compound, symmetry, system, method, remark, result
α-Al2O3, R-3c, "Ga on Al's site next to a vacancy of O, charge 0, atom: O with 3 Al at 1.83 to 1.93 Å and 1 Ga at 2.17 Å, 2.2 Å from the defect", r2SCAN ΔSCF, such values missed their lab check, "O 1s core-level shift (CLS) referenced to the ideal bulk crystal -0.51 eV; initial-state component of the oxygen 1s XPS chemical shift, referenced to the defect-free host -0.24 eV; ΔE_B(O 1s) due to final-state effects (vs. the pristine host) -0.27 eV"
addition MoO2Cl2(g) + BH3(g) → MoH(O)(BH2O)Cl2(g), -, -, ωB97X-D3(BJ), -, entropy of the singlet transition state for step 2 of 2 relative to the separated reactants at 298 K and 1 bar -143.5 J/(mol K); zero-point part of the activation enthalpy with respect to the separated reactants in step 2 of the 2-step singlet mechanism 10.2 kJ mol⁻¹
amorphous In-Ga-Zn oxide (In:Ga:Zn = 1:3:2), -, "O atom (neighbours Ga at 1.83 Å (which has 4 O), Ga at 1.87 Å (4 O), Zn at 1.95 Å (3 O); 3.08 Å from the defect) at interstitial H (charge -1; as H on metal; nearest metals Zn at 1.7 Å, Zn at 1.7 Å, Ga at 2.8 Å, Ga at 3.0 Å and Ga at 3.4 Å)", LAK on r2SCAN geometries, "such values missed their lab check; a learned potential made the glass; usually not the lowest form at this charge; the sign means little, as η is near 1", NQCC C_Q for ¹⁷O 5.12 MHz; EFG asymmetry parameter η 0.96
amorphous indium gallium zinc oxide with an atomic ratio of In:Ga:Zn = 3:1:2, -, "In atom (neighbours O at 2.06, 2.06, 2.11 and 2.14 Å; nearest metal Zn at 3.19 Å; 2.31 Å from the defect) at an O vacancy (charge +2; the missing O was bonded to 2 In and 1 Ga; nearest metals In at 2.3 Å, In at 2.4 Å, Ga at 2.6 Å, Zn at 3.4 Å and Ga at 3.5 Å)", HSE06 ΔSCF on r2SCAN geometries, "not checked against measurements; a learned potential made the glass; without the cell's charged background, about 0.2 eV higher per unit of positive charge", "E_B(In 3d) − ⟨E_B(In 3d, defect-free film)⟩ 0.98 eV"
low-density amorphous structure of InGaZnO4 at 5.53 grams per cubic centimetre, -, "O atom (bonded to 3 Ga; 3.02 Å from the defect) at interstitial H (charge -1; as a hydroxyl; nearest metals In at 2.5 Å, In at 2.7 Å, Ga at 2.9 Å, In at 3.0 Å and Ga at 3.0 Å)", r2SCAN meta-GGA, "such values missed their lab check; a learned potential made the glass; it may ionize in a larger cell; metals trap two of the electrons, and in HSE06 such forms are almost never as stable as charge +1", NQCC C_Q for ¹⁷O 5.05 MHz; EFG asymmetry parameter η 0.61
amorphous SiO2 with 4.1 OH per nm², -, "reaction O-H* + Hf(MeCp)2Me(OMe) → O-Hf(MeCp)2Me* + MeOH (Hf(MeCp)2Me(OMe) = methoxo(methyl)bis(methylcyclopentadienyl)hafnium) at a full inhibitor layer of (dimethylamino)trimethylsilane (bound by SiMe3(NMe2) + H* → SiC3H9* + C2H7N; 2.8 per nm²), less one molecule per cell,, 1.45 nm² cell", HSE06-D3(BJ)//r2SCAN+rVV10, not checked against measurements; an unconfirmed saddle; one patch of a glass that a learned potential made; the slab has a lower form, "transition-state energy referenced to the reactants at infinite separation -0.25 eV; barrier height measured from the adsorbed state 0.79 eV; increase in TS energy caused by the inhibitor, relative to the uninhibited surface, each at its best site 0.69 eV"
gaseous TeO(OH)⁻, -, "singlet, anion of: hydroxooxotellurium", ωB97X-D3(BJ), -, energy of zero-point vibrations 0.411 eV
Ga-As bond-breaking step in wet etching of GaAs (modeled by the GaCl2(H2O)-AsH2 cluster) by liquid water, -, "pure-water hydrolysis, 3 explicit water molecules added", ωB97M-V/SMD//B3LYP-D4, "this method missed its lab check; the metal has fewer neighbors than in many solids, so may react far more easily than its film; the metal may hold too few waters; ωB97M-V's barriers on metals are below measured ones", in vacuo electronic energy contribution to the free energy of activation at 25 °C 64.0 kJ mol⁻¹; continuum solvation component of the Gibbs free energy barrier at 25 °C 10.0 kJ mol⁻¹; vibrational zero-point term in the activation Gibbs energy at T = 25 °C -11.1 kJ mol⁻¹; thermal enthalpy correction to ΔG‡ (excluding ZPE) at 25 °C -3.9 kJ mol⁻¹; entropy term (-TΔS) of the free energy barrier at 25 °C 9.0 kJ mol⁻¹
gaseous RhOI, -, name: iodooxorhodium, PBE0-D3(BJ)//ωB97X-D3(BJ), "the singlet is spin-contaminated, so the true gap is probably about twice this", singlet–triplet electronic energy gap (E_S − E_T) 0.26 eV
amorphous indium gallium zinc oxide with an atomic ratio of In:Ga:Zn = 5:1:6, -, "H atom (neighbours Zn at 1.71 Å (which has 4 O); nearest O at 2.17 and 2.43 Å) with the most spin in its sphere at an O vacancy holding two H (charge +1; as two H on metals; the missing O was bonded to 2 In and 1 Ga; nearest metals Ga at 1.7 Å, In at 2.1 Å, Zn at 3.1 Å, In at 3.3 Å and Zn at 3.3 Å)", LAK on r2SCAN geometries, a learned potential made the glass; the structure isn't a minimum in HSE06; this form is never the stable one in HSE06, s-channel spin population in the atom's projector augmented-wave sphere 0.229 electrons
SiHOC(CF3)(CHC(CF3)(O))* → hfac* + SiH* on Rh(211), -, hfac: hexafluoroacetylacetonate, harmonic transition-state theory on optB88-vdW//rev-vdW-DF2, "the same calculation in rev-vdW-DF2 missed its lab check on barriers; a lower path, on which other bonds change too, may exist; the saddle is mainly another motion than the bond's breaking", "200 °C forward rate constant, log10(k/s⁻¹) 1.5; 300 °C forward rate constant, log10(k/s⁻¹) 3.4; 400 °C forward rate constant, log10(k/s⁻¹) 4.7; 300 °C reverse rate constant per site at unit coverages, log10(k/s⁻¹) 0.5"
niobium disilicide, #180, "randomly located oxygen interstitial defects (O_i), defect-to-lattice-site ratio 3.2:100", DFT (PBEsol), -, typical nearest-neighbour O–O separation 4.39 Å; typical shortest O–Nb distance for each O atom 2.31 Å; typical shortest O–Si distance for each O atom 1.69 Å; typical nearest-neighbour Nb–Nb separation 3.24 Å; typical shortest Nb–Si distance for each Nb atom 2.61 Å; typical nearest-neighbour Si–Si separation 2.56 Å